According to scalar-relativistic Hartree-Fock, an isolated Ir⁰–Ir⁰ atom pair (lowest electronic state found, relative to the separate atoms) (remark: not checked against measurements) has a pair interaction energy at an interatomic distance of 0.45 Å of 7778.0 eV, a pair interaction energy at an interatomic distance of 0.5 Å of 5432.3 eV, a pair interaction energy at an interatomic distance of 0.6 Å of 2766.4 eV, a pair interaction energy at an interatomic distance of 0.7 Å of 1524.0 eV, a pair interaction energy at an interatomic distance of 0.8 Å of 875.5 eV and a pair interaction energy at an interatomic distance of 0.9 Å of 516.4 eV.

According to CCSD(T)//ωB97X-D3(BJ), the dissociative attachment of a free electron to RuO2H (gas phase, products Ru(O)H⁻ and O) (remark: not checked against measurements; some of this molecule's thresholds have a large triples correction; a ground state's spin is unsure) has a 0 K thermochemical limit for the reaction of 3.97 eV.

According to HSE06 on r²SCAN geometries, a Ga atom (bonded to 4 O; 3.90 Å from the defect) at interstitial H (charge -1; as a hydroxyl; nearest metals Zn at 2.5 Å, Zn at 2.6 Å, Ga at 2.7 Å, Zn at 2.8 Å and Ga at 3.2 Å) in amorphous InGaZnO4 generated with a cooling rate of 3 K/ps (remark: such values missed their lab check; a learned potential made the glass; metals trap two of the electrons, and in HSE06 such forms are almost never as stable as charge +1; includes a lasting rearrangement of the glass) has a NQCC C_Q for Ga-71 of 16.8 MHz.

At the r²SCAN+rVV10 level, a vacuum-separated HfO2 (111) slab containing 5 cation planes and constructed from the non-centrosymmetric orthorhombic structure (space group Pca2_1) (polar axis c, with 1 × (F⁻ added on the positive face and H⁺ added on the negative face) per 45 Å² cell) (remark: not checked against measurements) shows a cation-plane spacing d(1–2), numbered inwards from the face at the positive end of the polarisation of 2.943 Å, a cation-plane spacing d(2–3), numbered inwards from the face at the positive end of the polarisation of 2.936 Å, a cation-plane spacing d(3–4), numbered inwards from the face at the positive end of the polarisation of 2.943 Å and a cation-plane spacing d(4–5), numbered inwards from the face at the positive end of the polarisation of 2.927 Å.

At the DFT (r2SCAN) level, interstitial O in C (space group Fd-3m) (charge 0, C2 symmetry, local vibrational mode: the 2nd highest of 2 found about its light atoms, mostly of atoms other than the defect's O) shows a harmonic ¹⁶O → ¹⁸O isotope shift for the defect O atom of -3.2 cm^-1.

According to ωB97M-V without VV10//ωB97X-D3(BJ), gaseous SO2Br2 (name: dibromodioxosulfur) has a total dipole moment of 2.22 D.

At the DFT (r2SCAN) level, Be-doped wurtzite ZnO with Be on 8.33% of cation sites ((0001) film at +1% biaxial strain, one quasi-random Zn44Be4O48 cell, single domain) (remark: not checked against measurements) shows a stiffness coefficient C11 of 215 GPa, a stiffness coefficient C12 of 122 GPa, a stiffness coefficient C13 of 109 GPa, a stiffness coefficient C33 of 213 GPa and a stiffness coefficient C44 of 45 GPa.

According to RPBE on rescaled rev-vdW-DF2 geometries, one Ag atom filling a single Ni vacancy 0.3 Å beneath the Ni/Si-terminated (111) facet of NiSi (axes b < a < c) (remark: the same calculation in rev-vdW-DF2 missed its lab check on pure metals) has an E_sub (Ag from Ag(s), Ni to FM Ni(s)) of 1.13 eV and an energy change on moving the impurity to this site from an equivalent site 4.0 Å below the surface of -1.20 eV.

At the DFT-PBEsol level, the Ti vacancy on Al/Ti-terminated L10 TiAl(101) (ideal cut) (remark: the same calculation in r2SCAN missed its lab check on pure metals' adatoms; a lower path may exist; may include the magnetism of the slab's underside; uses lower magnetic states in which it wasn't relaxed) shows an Em (⊥ [010]) of 2.75 eV and an effective diffusion barrier across [010], formation energy plus migration barrier, stoichiometric crystal at 300 °C of 3.60 eV.

According to DFT (r2SCAN), an O atom (bonded to 1 In and 3 Zn; 3.07 Å from the defect) at an O vacancy holding one H (charge -1; as H on metal; the missing O was bonded to 3 In and 1 Zn; nearest metals In at 2.2 Å, In at 2.2 Å, Zn at 2.3 Å, In at 2.3 Å and Ga at 3.2 Å) in amorphous InGaZnO_x (In/Ga/Zn molar ratio 4/2/3) (remark: not checked against measurements; a learned potential made the glass; it may ionize in a larger cell; metals trap two of the electrons, and in HSE06 such forms are almost never as stable as charge +1; without the cell's charged background, about 0.2 eV higher per unit of positive charge; with the core hole its sign may differ) has an initial-state O 1s core-level binding energy shift relative to the O average in the defect-free film of -0.19 eV and an initial-state contribution to the O 1s binding energy shift, referenced to the same atom with no defect present of 0.35 eV.

According to rev-vdW-DF2, Cl_S in free-standing monolayer 2H-WS2 under 2% biaxial compressive strain (remark: not checked against measurements) has a charge-neutral formation energy with respect to Cl2 gas and α-sulfur of 1.52 eV.

At the HSE06 (relaxed in HSE06) level, interstitial F in amorphous In-Zn oxide (In:Zn = 1:3) (Fermi level at the conduction band minimum, against ½F2) (remark: a learned potential made the glass; not checked against measurements) shows a site-to-site standard deviation of the formation energy in charge state -1 of 0.20 eV.

At the RPBE on r²SCAN+rVV10 geometries level, single Ga atom on freestanding pristine monolayer 1H-MoTe2 (remark: not checked against measurements) shows a trans-sheet penetration energy barrier measured from the as-landed position of 2.27 eV.

At the r²SCAN + Boltzmann transport with a constant mean free path level, strontium zinc antimonide (SrZnSb2) (space group Pnma, no. 62) (r2SCAN structure, axes b < c < a) (remark: not checked against measurements; without dispersion, so weakly bound layers or chains may lie too far apart; its Fermi surface is small, so slight doping could change this greatly) shows an orbital magnetoresistance with the field perpendicular to the current (three-axis average, field × mean free path = 100 T nm) of 12 %, an orbital magnetoresistance with the field perpendicular to the current (three-axis average, field × mean free path = 1000 T nm) of 230 %, a longitudinal orbital MR (three-axis average, field × mean free path = 100 T nm) of 1.8 % and a longitudinal orbital MR (three-axis average, field × mean free path = 1000 T nm) of 19 %.

At the rev-vdW-DF2//r²SCAN+rVV10 level, the etch step *AlF2 + *F → AlF3(g) (the Al is an adatom, and takes F from the terrace) on NiAl(110), terrace coverage 9.7 F/nm² (0.92 nm² cell) (remark: not checked against measurements; other bonds change too) shows a reaction energy with the separated products as the final state of 0.60 eV, a reaction energy excluding product desorption of -1.27 eV, an energy of the desorbed gaseous product relative to its adsorbed state of 1.88 eV and a desorption energy of the gaseous product from its lowest adsorbed form found of 1.63 eV.

According to B3LYP-D4/C-PCM, the second intermediate in the aqueous cleavage of the Ge-H bond of GeH(GeH3)(OH)-H (a cluster model of germanium) by F⁻ (3 further explicit waters, etchant at 1 mol/L, associative path; at this point: with the bond broken and a new group on the center) has a r(Ge–H_leaving) of 3.454 Å, a length of the new Ge-F bond of 1.827 Å and a ∠(new bond, bond to LG) of 89 deg.

According to DFT (r2SCAN), an In atom (bonded to 6 O; to 5 O without the defect; 3.38 Å from the defect) at an O vacancy (charge +2; the missing O was bonded to 4 In; nearest metals In at 1.8 Å, In at 2.3 Å, In at 2.7 Å, In at 2.7 Å and In at 3.4 Å) in amorphous In-Zn oxide (In:Zn = 1:1) (remark: such values missed their lab check, which had only other elements; a learned potential made the glass; the structure isn't a minimum in HSE06; includes a lasting rearrangement of the glass) has a ¹¹⁵In NMR quadrupolar coupling parameter C_Q of -262 MHz and an asymmetry ηQ of the quadrupole coupling tensor of 0.30.

At the r²SCAN+rVV10 level, polar orthorhombic (space group No. 29) Hf0.5Zr0.5O2 co-substituted with Al (6.25% of cation sites) and Ga (6.25% of cation sites) plus compensating O-site vacancies (3.12% of O sites) (stress-free, one quasi-random Hf14Zr14Al2Ga2O62 cell, single domain, axis 1 the long one and 3 along the polarization as counted from fluorite) (remark: not checked against measurements; the polar phase is strongly distorted) shows a stiffness coefficient C44 of 68 GPa, a stiffness coefficient C55 of 54 GPa and a stiffness coefficient C66 of 79 GPa.

At the hybrid DFT (HSE06) level, Ti_i in ordered Ga0.125Al0.875N (space group Cm, no. 8) (an ordered alloy) (remark: a lower state may be missing; less sure for a partly filled d or f shell; the host's gap may be too narrow; this method missed its lab check) shows an ε(0/+) − Ev of 4.07 eV, a donor ionization energy (0/+) of 1.15 eV, an ε(2-/0) − Ev of 4.80 eV and an Ec − ε(2-/0) of 0.43 eV.

At the r²SCAN+rVV10 level, the etch step (*O)2SiF2 + CF2(g) → (*O)SiF2-CF2-*O (CF2 inserting into the Si-O back bond) on SiO2 (amorphous, F coverage 4.1 nm⁻²) (at a site with one Si that starts bonded to F at 1.56, F at 1.58, O at 1.60 and O at 1.61 Å, whose 1.61 Å bond breaks, 1.45 nm² cell) (remark: one patch of a glass that a learned potential made; one site of one small amorphous model; the surface is metastable, as it has a lower form) shows a change in the slab's outward dipole per simulation cell on going from the unreacted surface to the saddle point of 0.06 e Å and an out-of-plane dipole change per cell with the reaction products still adsorbed (relative to the surface before reaction, positive outwards) of -0.09 e Å.

At the RPBE level, the Si vacancy on Si/W-terminated W5Si3-type W5Si3(101) (ideal cut) (remark: not checked against measurements; its lowest form is W vacancy plus W on Si's site; uses lower magnetic states in which it wasn't relaxed; another, rearranged cut of this plane is lower; this ideal face wouldn't be stable in equilibrium) shows an effective formation energy at 300 °C relative to the stoichiometric bulk crystal of 1.80 eV.

At the DD-r²SCAN + one-dimensional multiphonon theory with HSE06 coupling level, Mg on Si's site in diamond cubic Si (space group Fd-3m) (net spin 1 μB at charge -1 and 0 μB at charge -2) (remark: the carrier changes its orbital on the way; such values missed their lab check badly, and real capture can be far faster) shows a direct non-radiative multiphonon capture cross-section for electrons at 300 K, defect initially in charge state -1 of 1.8e-17 cm².

At the r²SCAN+rVV10//rev-vdW-DF2 level, the reaction Ru(tmm)(CO)3* + O* → Ru(tmm)(CO)2* + CO2* on Ru(10-15) (tmm: trimethylenemethane) (remark: the same calculation in rev-vdW-DF2 missed its lab check; the path may rise further; only an estimate, as no saddle converged) shows a reaction barrier referenced to the separately adsorbed reactants of 1.20 eV.

According to r²SCAN with half a core hole, an O atom (neighbours Ga at 1.87 Å (which has 5 O), In at 2.21 Å (6 O), In at 2.24 Å (6 O), Zn at 2.26 Å (4 O)) in amorphous In-Ga-Zn oxide (In:Ga:Zn = 2:1:1) (defect-free, quenched sample 3, 1 eV broadening, energy scale calibrated to ZnO's measured peak) (remark: such values missed their lab check; a learned potential made the glass) has an oxygen K-edge XAS onset (0.25 Mb cross-section threshold) of 531.74 eV, a centroid energy of the O K-edge absorption spectrum between 528 and 548 eV of 538.70 eV, a X-ray absorption peak energy Ep (O K edge, 1st of 3 peaks) of 534.2 eV, an O K-edge XAS peak position (peak 2 of 3) of 539.8 eV and a photon energy at the 3rd of 3 O K-edge absorption maxima of 547.0 eV.

According to r²SCAN with HSE06 band edges, P_O in α-quartz GeO2 (remark: the host's gap may be too narrow; this method missed its lab check) has an ε(0/+) − Ev of 3.33 eV, a donor ionization energy (0/+) of 2.16 eV, an acceptor ionization energy (-/0) of 4.22 eV and an Ec − ε(-/0) of 1.26 eV.

According to HSE06 (partly with r²SCAN force constants) + T-matrix and Boltzmann transport, Ga_Al in wurtzite AlN (neutral, 1e20 defects/cm³, averaged over directions) (remark: the same calculation in r2SCAN missed its lab check) has a phonon thermal conductivity at 300 K with the defect's mass mismatch but unchanged force constants of 192 W/(m K) and a lattice thermal conductivity at 300 K with defect scattering from force-constant changes only of 329 W/(m K).

At the ωB97M-V//PBE0-D3(BJ) level, the gas-phase reaction MoEt6 + NH3 → MoEt5(NH2) + C2H6 (remark: not checked against measurements; the barrier from the reactants' complex may be much higher) shows a one-step barrier height in enthalpy at 298 K with respect to the free reactants of 95.4 kJ/mol, an activation Gibbs energy ΔG‡ at 298 K and 1 bar for a single step, with separated reactants as the zero of energy of 142 kJ/mol, an activation Gibbs energy ΔG‡ at 500 K and 1 bar for a single step, with separated reactants as the zero of energy of 172 kJ/mol and an activation Gibbs energy ΔG‡ at 700 K and 1 bar for a single step, with separated reactants as the zero of energy of 202 kJ/mol.

According to hybrid DFT (HSE06), Pt2ZrIn intermetallic (space group Fm-3m, no. 225) (r2SCAN structure) (remark: the lattice has imaginary phonons at 295 K in one or more functionals) has a specific Sharvin conductance, (001) plane of 0.658 ×10¹⁵ S/m², a specific Sharvin conductance, (110) plane of 0.721 ×10¹⁵ S/m² and a specific Sharvin conductance, (111) plane of 0.775 ×10¹⁵ S/m².

According to r²SCAN with semicore states, an O atom (bonded to 2 In and 1 Ga at 1.83 to 2.16 Å) (the higher in coupling of 2 such) in amorphous In-Ga-O with In:Ga = 3:1 (defect-free, quenched sample 4) (remark: such values missed their lab check; a learned potential made the glass) has a ¹⁷O QCC (C_Q) of 5.62 MHz.

According to HSE06-D3(BJ)//r²SCAN+rVV10, the reaction La* + 3 Cl* + Hacac(g) → La vacancy + LaCl2(acac)(g) + HCl(g) at a top La atom (originally bonded to 8 Cl) on (10-10) LaCl3 surface (1.96 nm² cell) (remark: r2SCAN+rVV10 missed its lab check on which materials etch) has an energy of the overall reaction per atom removed of 4.48 eV.

According to DFT (LDA), tetragonal (P42/nmc) ZrO2 with Ge on 18.8% of the cation sites (stress-free, one quasi-random Zr26Ge6O64 cell) (remark: the same calculation in r2SCAN+rVV10 missed its lab check) has an εr^S (static, mean) of 31.7, a smallest principal component of the clamped static dielectric tensor of 19.9, a second-largest principal static permittivity at constant strain of 35.3 and a highest principal static k value at fixed strain of 39.8.

At the r²SCAN+rVV10//rev-vdW-DF2 level, MoOCl2(a) → MoOCl(a) + Cl(a) on the Mo(111) facet (remark: the same calculation in rev-vdW-DF2 missed its lab check) shows an activation energy from the adsorbed reactant of 0.32 eV.